B2Fe3Ni (Fmm2, orthorhombic) by r2SCAN meta-GGA -> atomic volume 9.0 Å^3/atom
AgFe2Pd (P4/mmm, tetragonal) by r2SCAN meta-GGA -> E_f -0.07 eV atom⁻¹
V3As2Se3 (P1) by HSE06+D3 -> calculated direct gap Eg^dir 0.78 eV, volumetric mass density 5.83 g/cm³
Eu3Hf3Sb4 (P-31m) by r2SCAN meta-GGA -> E_f -0.76 eV atom⁻¹